Compound & Symmetry & Functional & V/N [Å³ per atom] \\
\hline
GeSi3 & Imm2 & DFT-PBEsol & 21 \\